Computed values

Compound  Symmetry  System  Method  Remark  Result
magnesium cobalt oxide (MgCo7O8)  P3m1, no. 156  +1.5% uniaxial strain along [0001], other dimensions held  PBE  not the ground state  net spin moment 1.31 Bohr magnetons per atom
RbAgAu6S4  Cm  -  PBE  doubtful  effective mass of electrons 0.36 m_e